compound	case	functional	remark	Bader atomic charge of the reacting zinc atom in the transition-state structure [e]	Bader atomic charge of the reacting fluorine atom in the transition-state structure [e]	Bader atomic charge of the reacting silicon atom in the transition-state structure [e]	Bader atomic charge of the reacting hydrogen atom in the transition-state structure [e]
fluorinated wurtzite ZnO(10-10) with 11.9 F/nm²	ligand transfer F* + SiH4 → H* + SiH3F, which hands H to a top Zn atom (originally bonded to 4 F and 1 O), 1.34 nm² surface cell	r2SCAN+rVV10	the surface is metastable, as it has a lower form	1.32	-0.85	2.87	-0.55